Calculated properties

Crystal; Space group; Case; Theory; Volume [Å³/atom]
Mg1 Rh1 Zr2; No. 99; +0.5% uniaxial strain parallel to [110]; PET-OMAD-S (machine-learned potential); 19.2